ZrCuP in I4/mmm by DFT (r2SCAN) -> Cu NQCC (absolute value) 16.2 MHz, highest pure quadrupole resonance frequency of copper 8.18 MHz, zz component of the P electric-field-gradient tensor in its principal axis system 2.41 ×10²¹ V/m², phosphorus electric field gradient (EFG) asymmetry parameter 0.00
NiTa3S6 in P6322 by DFT (r2SCAN) -> S NQCC (absolute value) 6.96 MHz, highest pure quadrupole resonance frequency of sulfur 3.58 MHz
HfRu3Al2 in P4/mmm by DFT (r2SCAN) -> Al NQCC (absolute value) 1.71 MHz, highest pure quadrupole resonance frequency of aluminum 0.512 MHz
V2CoGe in P21/m by DFT (r2SCAN) -> Ge NQCC (absolute value) 21.3 MHz, highest pure quadrupole resonance frequency of germanium 3.50 MHz